First-principles data

Task: estimate the DFT-PBEsol result for Ga2PSb (space group R3m) (+1.2% uniaxial strain along [0001]).
Answer: D(E) averaged from about 0.2 eV below to about 0.2 eV above EF 0.043 states/eV per atom, strain energy Es 1.311 meV atom⁻¹ and σ_uniaxial (tensile > 0) 1.448 GPa

Task: estimate the r2SCAN+rVV10 result for TlHSe (space group Pm).
Answer: theoretical band gap 0.52 eV

Q: What does DFT-PBEsol give for Si7C (space group Amm2) (shear strain of +1.12% between the [100] and [001] directions)?
A: The lowest zone-center optical phonon frequency (negative if imaginary) is 83.01 cm-1.

Q: What does DFT-PBEsol give for AgCuCdSiSe4 (space group I-4) (uniaxial strain ε = +1.2% along [110])?
A: The cell volume per atom is 23.4 Å³/atom.

Task: estimate the DFT-PBEsol result for Pb5S2Se2Te (space group R3m).
Answer: bulk modulus B0 54 GPa

Q: What does hybrid DFT (HSE06) give for CaB2Se4 (space group Cccm)?
A: The effective mass of electrons is 0.49 m0.

Q: What does HISS give for CdGe3C2 (space group P3m1) (5 GPa)?
A: The cell volume per atom is 15.7 Å³/atom.

Q: What does DFT-PBEsol give for MnCo2Pd (space group P4mm) (6 GPa)?
A: The D(E) averaged from about 0.2 eV below to about 0.2 eV above EF is 0.890 states/eV per atom, the average vF is 2.720 10⁵ m/s, the spin polarisation in the vicinity of the Fermi level is -15.07 % and the maximum spin magnetic moment on a single atom is 3.314 Bohr magnetons.

Q: What does DFT-PBEsol give for NbRhAg2 (space group P4/mmm) (remark: doubtful: the cell is unstable against strain in DFT)?
A: The stiffness matrix element C11 is 225.2 GPa, the stiffness matrix element C12 is 246.0 GPa, the stiffness matrix element C13 is 117.5 GPa, the stiffness matrix element C33 is 209.5 GPa and the stiffness matrix element C44 is 26.43 GPa.

Task: estimate the DFT-PBEsol result for CrRh (space group P4/mmm).
Answer: cell volume per atom 12.4 Å³/atom

Q: What does PET-OMat-S (machine-learned potential) give for Nb3VMo4 (space group P4/mmm)?
A: The cell volume per atom is 16.3 Å³/atom.

Q: What does WC give for LiBa2RuO6 (space group Fm-3m)?
A: The cell volume per atom is 12.9 Å³/atom.